crystal	case	method	remark	intrinsic-atomic-orbital (IAO) charge of F (ground state) [e]
model of the nitrided Si(001)–SiO2 interface	added F atom (bonded to 1 Si at 1.66 Å; 0.9 Å into the Si from the interface) at a regular Si-Si bond with added F (charge +1; 1.2 Å into the Si from the interface) in a stack	HSE06	one small model of the interface	-0.52